Calculated properties

crystal & space group & system & theory & remark & result \\
\hline
cubic NaSn$_{3}$ & Pm$\bar{3}$m & -1.2% uniaxial strain along [001] & PBE & doubtful & mean Fermi velocity 7.100 10⁵ m/s \\
tetragonal FePtNi & I4mm & - & r2SCAN & - & mean Fermi velocity 3.484 10⁵ m/s; largest spin moment on one atom 3.255 μB \\
L10 AuCu & - & +1% biaxial strain in the (001) plane, other dimensions held & LDA & doubtful & mean Fermi velocity 9.479 10⁵ m/s; energy relative to the unstrained cell 3.598 meV/atom \\
tetragonal Mg$_{2}$CoAg & P4/mmm & - & PBEsol & - & mean Fermi velocity 4.189 10⁵ m/s \\
orthorhombic ordered W$_{0.5}$Mo$_{0.5}$N & Pmm2 & -2% uniaxial strain along [100] & r2SCAN & - & mean Fermi velocity 5.538 10⁵ m/s; energy relative to the unstrained cell 8.411 meV/atom; uniaxial stress, positive in tension -12.80 GPa \\
cubic SiPb & Pm$\bar{3}$m & - & PBE & doubtful & mean Fermi velocity 12.45 10⁵ m/s \\
rhombohedral GdYBi$_{2}$ & R$\bar{3}$m & on the lattice of GdYSb2 & PBEsol+U & - & mean Fermi velocity 7.257 10⁵ m/s; largest spin moment on one atom 7.083 μB \\
rhombohedral NiCuAl$_{2}$ & R3m & - & r2SCAN & doubtful & mean Fermi velocity 5.229 10⁵ m/s \\
Cu3Sn & P-6m2 & on the lattice of Au3Sn & LDA & doubtful & mean Fermi velocity 9.571 10⁵ m/s \\
tetragonal WNbCN & P4/mmm & - & PBEsol & doubtful & mean Fermi velocity 6.096 10⁵ m/s \\
TiMoN2 & P-3m1 & +1.5% biaxial strain in the (0001) plane & PBE & - & mean Fermi velocity 3.189 10⁵ m/s; energy relative to the unstrained cell 8.283 meV/atom; mean in-plane stress, positive in tension 8.629 GPa \\
Heusler MnCo2Sb & Fm-3m & - & PBEsol & - & mean Fermi velocity 3.395 10⁵ m/s; shear modulus (Hill average) 75.55 GPa; Young's modulus (Hill average) 198.8 GPa; elastic constant C11 237.4 GPa; elastic constant C12 151.5 GPa; elastic constant C44 110.2 GPa \\
cubic CoRuAl$_{2}$ & Fm$\bar{3}$m & - & PBE & - & mean Fermi velocity 4.727 10⁵ m/s; shear modulus (Hill average) 111.9 GPa; Young's modulus (Hill average) 280.8 GPa; elastic constant C11 321.6 GPa; elastic constant C12 125.3 GPa; elastic constant C44 122.1 GPa \\
GaAl & C2/m & +2% biaxial strain in the (001) plane & r2SCAN & - & mean Fermi velocity 13.60 10⁵ m/s; energy relative to the unstrained cell 5.527 meV/atom; mean in-plane stress, positive in tension 2.352 GPa \\
L11 NiCu & - & at 3 GPa & r2SCAN+rVV10 & - & mean Fermi velocity 4.024 10⁵ m/s; largest spin moment on one atom 0.271 μB \\
GdPtSn2 & P4/mmm & - & WC & doubtful & mean Fermi velocity 5.641 10⁵ m/s \\
hexagonal BaPtSn & P$\bar{6}$m2 & - & PBE & doubtful & mean Fermi velocity 4.029 10⁵ m/s \\
B2 CoFe & - & - & PBEsol & doubtful & mean Fermi velocity 3.701 10⁵ m/s \\
D022 vanadium trialuminide & I4/mmm & - & PBEsol & - & mean Fermi velocity 2.132 10⁵ m/s \\
tetragonal Ti$_{2}$MnIr & P4/mmm & - & RPBE & - & mean Fermi velocity 3.419 10⁵ m/s \\
rhombohedral nickel trialuminide (NiAl$_{3}$) & R$\bar{3}$m & +0.75% biaxial strain in the (0001) plane & rSCAN & doubtful & mean Fermi velocity 6.953 10⁵ m/s \\
tetragonal GaAl$_{2}$ & I4/mmm & - & PBE & - & mean Fermi velocity 13.15 10⁵ m/s \\
orthorhombic calcium trisulfide (CaS$_{3}$) & Pmm2 & at 0.5 GPa & optB86b-vdW & - & mean Fermi velocity 13.15 10⁵ m/s \\
tetragonal HgCdSeTe & P4/mmm & - & PBEsol & doubtful & mean Fermi velocity 7.103 10⁵ m/s \\
hexagonal mercury (Hg) & P6/mmm & +1.6% uniaxial strain along [0001] & LDA & - & mean Fermi velocity 9.686 10⁵ m/s \\
tetragonal NiAg$_{3}$ & I4/mmm & - & r2SCAN & - & mean Fermi velocity 6.226 10⁵ m/s \\
AuCu3-type LuPd$_{3}$ & - & - & PBE & - & mean Fermi velocity 4.089 10⁵ m/s; Drude plasma energy (mean over directions) 4.743 eV; resistivity times mean free path, ρλ (mean over directions) 12.74 10⁻¹⁶ Ω m² \\
hexagonal ordered Si$_{0.5}$Ge$_{0.5}$ & P6$_{3}$/mmc & - & PBE & - & mean Fermi velocity 11.71 10⁵ m/s; energy relative to the I-4m2 structure 31.79 meV/atom \\
AgAu2Sn & F-43m & - & RPBE & - & mean Fermi velocity 9.657 10⁵ m/s \\
cubic tungsten triselenide (WSe$_{3}$) & Pm$\bar{3}$m & - & r2SCAN & doubtful & mean Fermi velocity 5.610 10⁵ m/s \\
L12 ScIr$_{3}$ & Pm$\bar{3}$m & - & r2SCAN & doubtful & mean Fermi velocity 4.189 10⁵ m/s \\
hexagonal hafnium nitride (HfN) & P6$_{3}$/mmc & - & r2SCAN & doubtful & mean Fermi velocity 5.357 10⁵ m/s \\